Simulation summary

[N12] marcasite-type osmium ditelluride(0 1 0) surface, d_slab = 16.0 Å (remark: doubtful: the gap is so narrow that the bands may be crossed or inverted): calculated band gap = 0.1 eV
[HISS] Ta3MoN4(1 1 0) surface [P2/m], d_slab = 10.0 Å: calculated band gap = 0.0 eV